DFT results

* Ru6WTa in P4/mmm: r2SCAN D(E) averaged from about 0.2 eV below to about 0.2 eV above EF 0.985 states/eV per atom